Simulation summary

With r2SCAN ΔSCF, we obtain for a sodium–boron defect pair (Na_Mg–B_Mg) in MgO (Fm-3m, #225) (charge 0, atom: Na with 6 O at 2.15 to 2.24 Å and 1 B at 2.44 Å, part of the defect) (remark: such values missed their lab check, which had only other elements) a Na 1s XPS chemical shift vs. Na on the Mg site (q = -1) of 0.88 eV, an initial-state contribution to the Na 1s core-level shift relative to substitutional Na on the Mg site in charge state -1 of 0.88 eV and a final-state relaxation contribution to the Na 1s BE shift (reference: Na on the Mg sublattice at charge -1) of 0.00 eV.